α-In$_2$Se$_3$-like In$_2$Te$_3$ homobilayer in AbBcA BaCcB registry (bottom layer tetrahedral side down, top layer tetrahedral side up), stacking notation starts at the bottom, capitals mark anions
functional: HSE06 on r2SCAN+rVV10 geometries
remark: not checked against measurements; a layer's own planes slip at some shifts, so it may keep its form only by symmetry
change in average atomic-site electrostatic potential from the bottom layer to the top layer: 45.3 mV